First-principles data

intermediate minimum on the reaction profile for Ge–O scission by OH⁻ in the water-solvated GeO2 model cluster Ge(OH)3-OGe(OH)3, 1 further explicit water, etchant at 1 mol/L, associative path; at this point: adduct by B3LYP-D4/C-PCM → r(Ge–O_leaving) 1.899 Å
Ga_As near the interface of pseudomorphic In0.5Ga0.5As on InP(001), 3.8 Å into the In0.5Ga0.5As from interface 1, at a site bonded to 2 Ga + 2 In by HISS (remark: one site in one model; one charge is only metastable; the same calculation in HSE06 missed its lab check) → energy of the +2/+1 transition level relative to the valence-band edge of In0.5Ga0.5As -0.25 eV, energy of the -1/-2 transition level relative to the valence-band edge of In0.5Ga0.5As 0.91 eV
amorphous gallium zinc oxide with an atomic Ga:Zn ratio of 5:1, O atom (bonded to 2 Ga and 1 Zn; 2.06 Å from the defect) at interstitial H (charge +1; as a hydroxyl; nearest metals Ga at 2.4 Å, Zn at 2.5 Å, Ga at 3.0 Å, Ga at 3.1 Å and Ga at 3.2 Å) by LAK on r2SCAN geometries (remark: such values missed their lab check; a learned potential made the glass) → ¹⁷O NMR quadrupolar coupling parameter C_Q 3.30 MHz
bare (100)-oriented germanium surface with asymmetric dimers in a primitive (2×2) pattern, intact adsorbed CO, coverage 0.78 per nm² by r2SCAN on r2SCAN+rVV10 geometries → adsorption-induced vacuum level shift ΔE_vac (relative to the surface without adsorbate) -0.07 eV
bare (0001)-oriented cobalt surface, surface Co atom (bonded to 9 Co, and to Cl and Ti of the adsorbate; 0.1 Å above the adsorbate-free surface's top heavy atom; one of 2 alike) beside the adsorbed product of the step TiCl3* → TiCl2* + Cl* (earlier: TiCl4 dissociates at its bond to Cl), coverage 1.19 per nm² by RPBE ΔSCF on r2SCAN+rVV10 geometries (remark: its lab check passed, but had no case like this; its calibration, in a metal, may not carry over; the product may have lower forms; about the mean of a spin-split line) → E_B(Co 2p3/2) (E_F = 0, calibrated to one experimental line) 778.15 eV
rhodium aluminide (RhAl) (space group Pm-3m), Ta_Rh center, rich limits set by the pure elements or spontaneous vacancies, ignoring other compounds by r2SCAN (remark: not checked against measurements) → solution energy of Ta under Rh-rich conditions, relative to bulk Ta 3.34 eV, solution energy of Ta under Al-rich conditions, relative to bulk Ta 1.56 eV
RP Ca4Hf3O10, (001) film at +2% biaxial strain, space group P21/c, the ideal Ruddlesden-Popper cell's axes a ≤ b, single domain at 0 K and fixed strain by PBEsol (remark: not checked against measurements; the Ruddlesden-Popper cell can't hold tilts that may lower it) → mean static relative permittivity 27.8, static ε_r perpendicular to the film surface 21.3, static dielectric constant along a 31.2, static κ along the b axis 31.2, static k value in the c direction 21.2
gaseous Nb(iPr)Cl4, name: tetrachloro(isopropyl)niobium by binary-encounter-Bethe (BEB) theory on G0W0 levels//ωB97X-D3(BJ) (remark: not checked against measurements) → electron-impact total ionization cross section (TICS) at 12 eV 0.536 Å², electron-impact total ionization cross section (TICS) at 15 eV 3.81 Å², electron-impact total ionization cross section (TICS) at 20 eV 10.5 Å², electron-impact total ionization cross section (TICS) at 30 eV 19.4 Å², electron-impact total ionization cross section (TICS) at 50 eV 26.1 Å², electron-impact total ionization cross section (TICS) at 70 eV 27.3 Å²
unfunctionalized ZrN(100), ordered monolayer of the thiol C12H26S (R-SH → RS* + ½ H2, R = dodecyl), 3.82 molecules per nm², 2 per cell by rev-vdW-DF2 (remark: this kind of calculation missed its lab check) → monolayer thickness (top atom of the uncoated surface to top atom of the molecules, excluding H) 12.2 Å
ZrO2(-111) (monoclinic, clean surface), C atom (in CH3O; bonded to 3 H and O) of reacted SiMe3(OMe) (split into C3H9Si (on O) and CH3O (on Zr)), coverage 0.75 per nm² by HSE06 ΔSCF on r2SCAN+rVV10 geometries (remark: not checked against measurements; other products may be lower) → C 1s XPS binding-energy shift relative to C bonded to 3 H and O in gas-phase trimethylmethoxysilane -1.03 eV
3C-silicon carbide, (O_C–H_i) defect complex, 3C polytype, charge +1, C2v symmetry, local vibrational mode: the highest of 3 by r2SCAN → harmonic frequency shift on replacing the defect's hydrogen with deuterium -518.6 cm-1, H/D wavenumber ratio in the harmonic approximation on deuteration of the defect 1.390
amorphous In-Zn oxide (In:Zn = 1:3), Zn atom (bonded to 4 O; to 5 O without the defect; 2.99 Å from the defect) at interstitial H (charge +1; as a hydroxyl; nearest metals Zn at 2.4 Å, In at 2.5 Å, Zn at 2.5 Å, In at 2.6 Å and Zn at 3.0 Å) by r2SCAN (remark: such values missed their lab check; a learned potential made the glass) → QCC C_Q for Zn-67 23.0 MHz, asymmetry η_Q of the quadrupole coupling tensor 0.58
reaction Ir(CH2CHCHCH2)(Cp)* → Ir(CH2CHCHCH2)* + (Cp)* on Ir(211) precovered with 7.7 CO per nm², 1.82 nm² cell by RPBE//rev-vdW-DF2 (remark: the barrier may be too high, as the path starts above the reactants' lowest state; DFT didn't follow the whole path) → transition-state energy referenced to the vapor-phase reactant 3.55 eV
InGaZnO4 (space group P2/m), Li on Zn's site next to N on O's site, with its cations ordered, on the O site with 2 Ga + 2 Zn neighbours at a mean 2.03 Å, net spin 2 μB at charge +2 and 1 μB at charge +1, in a metastable form at charge +1 by HSE06 + one-dimensional multiphonon theory (remark: one charge is never the lowest (negative U); other routes probably dominate; such values missed their lab check badly, and real capture can be far faster) → direct non-radiative multiphonon capture cross-section for holes at 300 K, defect initially in charge state +1 2.8e-19 cm², direct non-radiative multiphonon capture cross-section for holes at 150 K, defect initially in charge state +1 2.9e-20 cm², direct non-radiative multiphonon capture cross-section for holes at 450 K, defect initially in charge state +1 7.6e-19 cm², direct multiphonon rate coefficient for hole capture at T = 300 K into the defect with initial charge q = +1 2.3e-12 cm³/s, E_a of the hole-capture cross-section σ_p(T) around 300 K (initial charge state q = +1) 0.07 eV
amorphous In-Ga-Zn oxide (In:Ga:Zn = 1:1:2), O atom (bonded to 1 In and 2 Ga; 2.46 Å from the defect) at interstitial H (charge -1; as H on metal; nearest metals Zn at 1.6 Å, Ga at 1.8 Å, Zn at 2.9 Å, Ga at 3.0 Å and Ga at 3.3 Å) by HSE06 on r2SCAN geometries (remark: such values missed their lab check; a learned potential made the glass; usually not the lowest form at this charge; includes a lasting rearrangement of the glass) → ¹⁷O NMR quadrupolar coupling parameter C_Q 6.69 MHz
compressively strained SiO2/Si(001) (1.5% biaxial), Si atom (bonded to 4 Si at 2.34 to 2.56 Å; 2.1 Å from the defect's centre; 6.3 Å into the Si from the interface) at a Si vacancy (charge -2; 7.7 Å into the Si from the interface) in a stack by PBEsol ΔSCF on HSE06 geometries (remark: atoms' shifts narrowly missed their lab check; one small model of the interface; the frozen core made Si's shifts 12% too large in test molecules) → ΔE_B(Si 2p) referenced to the mean E_B inside the Si without the defect -0.82 eV, initial-state contribution to the Si 2p core-level shift relative to the mean line position inside the defect-free Si -0.70 eV, final-state shift ΔE_FS(Si 2p) from the mean line inside defect-free Si -0.12 eV
defect complex of C_O and H near the interface of amorphous SiO2 on amorphous InGaZnO4, 4.0 Å into the amorphous InGaZnO4 from interface 1 by TASK (remark: one site in one model; one charge is only metastable; the glass itself may hold the carrier; the passivant doesn't stay bonded at the defect; includes a wider rearrangement of the stack; an unsure charge correction; its depth differs with its charge; the same calculation in HSE06 missed its lab check) → E_t − E_v (+7/+6), a-InGaZnO4 2.95 eV
amorphous Ga-Zn oxide (Ga:Zn = 1:1), O atom (bonded to 2 Ga and 1 Zn; 3.81 Å from the defect) at interstitial H (charge +1; as a hydroxyl; nearest metals Zn at 2.4 Å, Zn at 2.5 Å, Zn at 2.5 Å, Ga at 3.0 Å and Zn at 3.0 Å) by LAK on r2SCAN geometries (remark: such values missed their lab check; a learned potential made the glass) → ¹⁷O NMR quadrupolar coupling parameter C_Q 4.68 MHz
gaseous InBr3(OMe2), name: tribromo(dimethyl ether)indium by G0W0@ωB97X-D3(BJ)//ωB97X-D3(BJ) (remark: not checked against measurements) → vertical ionization energy from occupied level 2 (counted from the HOMO, degenerate levels as one) 10.5 eV, vertical ionization energy from occupied level 3 (counted from the HOMO, degenerate levels as one) 10.9 eV, vertical ionization energy from occupied level 4 (counted from the HOMO, degenerate levels as one) 11.7 eV, vertical ionization energy from occupied level 5 (counted from the HOMO, degenerate levels as one) 11.8 eV, vertical ionization energy from occupied level 6 (counted from the HOMO, degenerate levels as one) 12.3 eV, vertical ionization energy from occupied level 7 (counted from the HOMO, degenerate levels as one) 13.4 eV
baddeleyite-type hafnium oxide, (Zr_Hf–N_i) defect complex, charge 0, spin 1/2, about C1 symmetry by DD-PBE0 on HSE06 geometries (remark: this charge is never the stable one) → spin population summed over all Hf atoms -0.01 electrons, spin population summed over all N atoms 0.69 electrons, spin population summed over all O atoms 0.32 electrons, spin population summed over all Zr atoms 0.00 electrons
N-terminated rock-salt TaN(111) / CsCl-type NiAl(110) junction, listed from the bottom up, matched at 11:8 surface cells, strained by up to 1.8%, each crystal's close-packed rows turned from the last one's by 8° by PBEsol+SOC + Landauer transport (remark: the same calculation in r2SCAN missed its lab check on sharp joins of pure metals; an idealized interface; a form of nearly equal energy has another resistance; a layer is distorted or partly rebuilt) → areal resistance 5.41 fΩ m², conductance per area from the Landauer formula 0.1609 ×10¹⁵ S/m²
wurtzite gallium nitride (space group P63mc), (Mn_Ga–V_N) defect complex, charge -1, spin 2, about C1 symmetry, nucleus: N with 4 Ga at 1.94 to 1.95 Å, 4.31 Å from the atom with the most spin by HSE06 (remark: may be spin-contaminated) → isotropic part of the nitrogen-14 hyperfine tensor -3.44 MHz, nitrogen-14 anisotropic hyperfine parameter (A∥ − a)/2 -0.27 MHz, ¹⁴N quadrupole coupling constant e²qQ/h 0.24 MHz, asymmetry of the EFG tensor 0.77, Voronoi spin population of the atom -0.031 electrons, s-projected spin magnetization within the atom's PAW sphere -0.005 electrons
splitting of surface-bound HCOOH into surface-bound COOH and H on the rhodium (111) surface already carrying 1.9 cyclopentadienyl ligands per square nanometer, 1.57 nm² cell by rev-vdW-DF2 → TS C···H distance (bond cleavage) 1.19 Å, magnitude of the TS imaginary frequency with the slab atoms held fixed 206 cm-1, transition-state net Bader charge of the adsorbate -0.33 e, ZPE difference between transition state and initial state -0.06 eV
gas-phase dissociative electron attachment e⁻ + AlMe2(Me-amd) → AlMe(Me-amd)⁻ + CH3, Me-amd: N,N'-dimethylacetamidinato by CCSD(T)//ωB97X-D3(BJ) (remark: not checked against measurements) → thermodynamic energy threshold E_thr at 0 K 3.21 eV
Sc(N(CH3)2)3 adsorbed on Al/Sc-terminated Al3Sc(111) precovered with 6.9 CH3 per nm², 2.03 nm² cell by rev-vdW-DF2 (remark: this method missed its lab check on clean surfaces; it binds differently on the clean surface) → adsorption energy relative to that on the clean surface (positive = destabilized) 1.54 eV
beta-silicon nitride, (C_Si–V_N) defect complex, on the N site with 3 Si neighbours at a mean 1.74 Å, net spin 0 μB at charge -1 and 1 μB at charge -2, in a metastable form at charge -1 by HSE06 (remark: such values missed their lab check) → PL FWHM (0 K, electron capture, initial charge -1) 0.64 eV, emission FWHM at 0 K for hole capture in charge state -2 0.63 eV
reaction CH* → C* + H* on Al/Cu-terminated θ-CuAl2(101) by RPBE//rev-vdW-DF2 → forward barrier E_a,fwd, referenced to the adsorbed reactant 1.39 eV
silver (Ag) (space group Fm-3m), Pt solute substituting for Ag at the edge dislocation with Burgers vector 1/2⟨110⟩, Burgers vector 1/2⟨110⟩, line along ⟨112⟩, glide plane (111), one defect per 9.9 Å of line by r2SCAN on PBEsol geometries (remark: this method missed its lab check) → dislocation binding energy E_b (E_b > 0 means attraction) 0.02 eV
amorphous In-Ga-Zn oxide (In:Ga:Zn = 2:3:1), O atom (bonded to 2 Ga and 2 Zn at 1.89 to 2.05 Å), defect-free, quenched sample 6 by LAK on r2SCAN geometries (remark: such values missed their lab check; a learned potential made the glass) → ¹⁷O NMR quadrupolar coupling parameter C_Q -1.52 MHz
B1 tantalum carbide, Au_Ta center by r2SCAN (remark: not checked against measurements) → elastic dipole P, with P_ij = P δ_ij (positive for expansion of the host) 9.2 eV
SiHF adsorbed on the Pt(111) surface by RPBE//rev-vdW-DF2 (remark: the same calculation in rev-vdW-DF2 missed its lab check) → E_f [HF(g)/SiH4(g)/H2(g) reference] -2.49 eV
product complex of Sb(N(CH3)2)3 + HI → Sb(N(CH3)2)2I + HN(CH3)2 (gas-phase protolysis), singlet by ωB97X-D3(BJ) → r(H–N) for the bond made in the reaction 1.01 Å, H-N MBO (bond formed on reaction) 0.96